Simulation summary

Q: What does rev-vdW-DF2 give for a single Hf-for-Si substitution in the top atomic plane of the Si/Ti-terminated C54-TiSi2(131) slab (indexed with a < b < c) (remark: this method missed its lab check on pure metals)?
A: The Hf-for-Si substitution energy vs. solid hafnium and silicon is 1.15 eV and the energy change on moving the impurity to this site from an equivalent site 4.6 Å below the surface is -0.05 eV.

Q: What does RPBE on rescaled rev-vdW-DF2 geometries give for scandium incorporated at one Si lattice site 3.0 Å beneath the NiSi2(111) surface (Si-terminated) (remark: the same calculation in rev-vdW-DF2 missed its lab check on pure metals)?
A: The Sc-for-Si substitution energy vs. solid scandium and silicon is -0.77 eV and the energy change on moving the impurity to this site from an equivalent site 4.6 Å below the surface is -0.28 eV.

Q: What does BEEF-vdW on rescaled rev-vdW-DF2 geometries give for Cu in place of one Ti atom 0.8 Å below the Si/Ti-terminated TiSi(210) surface (axes b < c < a) (remark: the same calculation in rev-vdW-DF2 missed its lab check on pure metals)?
A: The Cu-for-Ti substitution energy vs. solid copper and titanium is 1.97 eV and the energy change on moving the impurity to this site from an equivalent site 5.1 Å below the surface is -0.87 eV.

Q: What does BEEF-vdW on rescaled rev-vdW-DF2 geometries give for Zr in place of one Co atom 1.9 Å below the Co/Si-terminated CoSi2(110) surface (Zr relaxes off the site) (remark: the same calculation in rev-vdW-DF2 missed its lab check on pure metals; a host atom moved far off its site)?
A: The energy to replace one cobalt atom with zirconium, using solid zirconium and ferromagnetic solid cobalt as reservoirs is 0.92 eV and the energy change on moving the impurity to this site from an equivalent site 3.8 Å below the surface is -1.06 eV.